First-principles data

At the GFN1-xTB (tight binding) level, Si5Sn (space group P3m1) shows an elastic modulus C44 of 30.53 GPa, a Poisson's ratio (Voigt–Reuss–Hill average) of 0.296, a HV (empirical estimate) of 5.393 GPa, a longitudinal wave speed cL in a polycrystal of 6.345 km s⁻¹, an aggregate shear-wave velocity VS of 3.414 km s⁻¹ and a Debye temperature from elastic wave velocities of 396.7 K. According to PET-OMAD-S+D3(BJ) (machine-learned potential), Cd2Zn3SeTe4 (space group #160) has an elastic modulus C44 of 15.40 GPa, a Poisson's ratio (Voigt–Reuss–Hill average) of 0.344, a longitudinal wave speed cL in a polycrystal of 3.576 km s⁻¹, an aggregate shear-wave velocity VS of 1.746 km s⁻¹ and a Debye temperature from elastic wave velocities of 191.8 K. At the PET-MAD-S 1.6 (machine-learned potential) level, SrPt2Zn3 (space group #191) shows an elastic modulus C44 of 60.83 GPa, a Poisson's ratio (Voigt–Reuss–Hill average) of 0.295, a longitudinal wave speed cL in a polycrystal of 3.971 km s⁻¹, an aggregate shear-wave velocity VS of 2.140 km s⁻¹ and a Debye temperature from elastic wave velocities of 269.1 K. At the SevenNet-l3i5 (machine-learned potential) level, Zr2Hf3Ir (space group #166) shows an elastic modulus C44 of 25.30 GPa, a Poisson's ratio (Voigt–Reuss–Hill average) of 0.393, a longitudinal wave speed cL in a polycrystal of 3.739 km s⁻¹, an aggregate shear-wave velocity VS of 1.569 km s⁻¹ and a Debye temperature from elastic wave velocities of 190.0 K. According to PET-MAD-S 1.6 (machine-learned potential), IrPt2Zn (space group #123) has an elastic modulus C44 of 110.0 GPa, a Poisson's ratio (Voigt–Reuss–Hill average) of 0.337, a longitudinal wave speed cL in a polycrystal of 4.294 km s⁻¹, an aggregate shear-wave velocity VS of 2.132 km s⁻¹ and a Debye temperature from elastic wave velocities of 291.6 K. According to DFT (LDA), SnGe3S2Se2 (space group #160) has an elastic modulus C44 of 46.05 GPa, a Poisson's ratio (Voigt–Reuss–Hill average) of 0.236, a longitudinal wave speed cL in a polycrystal of 4.236 km s⁻¹, an aggregate shear-wave velocity VS of 2.490 km s⁻¹ and a Debye temperature from elastic wave velocities of 296.7 K. According to PET-OMAD-S (machine-learned potential), tetragonal zircon BiVO4 (space group #141) has an elastic modulus C44 of 32.92 GPa, a Poisson's ratio (Voigt–Reuss–Hill average) of 0.363, a longitudinal wave speed cL in a polycrystal of 5.095 km s⁻¹, an aggregate shear-wave velocity VS of 2.360 km s⁻¹ and a Debye temperature from elastic wave velocities of 326.8 K. At the PET-MAD-S 1.6+D3(BJ) (machine-learned potential) level, SbInF6 (space group #148) shows an elastic modulus C44 of 32.51 GPa, a Poisson's ratio (Voigt–Reuss–Hill average) of 0.189, a longitudinal wave speed cL in a polycrystal of 3.064 km s⁻¹, an aggregate shear-wave velocity VS of 1.898 km s⁻¹ and a Debye temperature from elastic wave velocities of 251.0 K. According to DFT (PBEsol), AgIn2AsS2 (space group #119) has an elastic modulus C44 of 23.25 GPa, a Poisson's ratio (Voigt–Reuss–Hill average) of 0.360, a longitudinal wave speed cL in a polycrystal of 4.024 km s⁻¹, an aggregate shear-wave velocity VS of 1.883 km s⁻¹ and a Debye temperature from elastic wave velocities of 215.0 K. At the PET-MAD-S 1.6 (machine-learned potential) level, BaZnGaSi2 (space group #119) shows an elastic modulus C44 of 48.18 GPa, a Poisson's ratio (Voigt–Reuss–Hill average) of 0.283, a longitudinal wave speed cL in a polycrystal of 4.367 km s⁻¹, an aggregate shear-wave velocity VS of 2.403 km s⁻¹ and a Debye temperature from elastic wave velocities of 290.2 K. According to DFT (PBEsol), AgCaCoH6 (space group F-43m) has an elastic modulus C44 of 39.76 GPa, a Poisson's ratio (Voigt–Reuss–Hill average) of 0.268, a longitudinal wave speed cL in a polycrystal of 5.044 km s⁻¹, an aggregate shear-wave velocity VS of 2.841 km s⁻¹ and a Debye temperature from elastic wave velocities of 464.9 K. According to PET-OMAD-S (machine-learned potential), SrAuCuSi2 (space group #119) has an elastic modulus C44 of 62.72 GPa, a Poisson's ratio (Voigt–Reuss–Hill average) of 0.260, a longitudinal wave speed cL in a polycrystal of 4.647 km s⁻¹, an aggregate shear-wave velocity VS of 2.645 km s⁻¹ and a Debye temperature from elastic wave velocities of 333.5 K.